orthorhombic Hf2WTiO8(010) slab (space group Cmm2), 10.1 Å film / HISS (remark: doubtful: the run may have ended in a false, metastable or unconverged electronic or spin state) / calculated band gap 0.0 eV
monoclinic Mg2Nb2O7(010) slab (space group C2/m), 4.4 Å film / r2SCAN+rVV10 / ionization potential 6.8 eV
ZrReS4, nanosheet / PBEsol / calculated gap between filled and empty levels 0.000 eV
TiCl2 (space group Fmm2), sheet, 1 layer / LDA / ionization potential 4.4 eV
G-phase MnAl12, Al-site Au, 4.17% Au / HSE06 / density of states within about 0.4 eV of the Fermi level 0.257 states/eV per atom
PtCuAl6 (space group Pmmm), neutral Cu vacancy, 32-atom cell, from the pure elements / r2SCAN / formation energy 0.7 eV
SnZnS2 (space group Cm), sheet, 3 layers / MS-PBEl (remark: doubtful) / electron affinity 4.0 eV
Sn2HgBi2 (space group P4/mbm) / HISS+SOC / density of states within about 0.2 eV of the Fermi level 0.396 states/eV per atom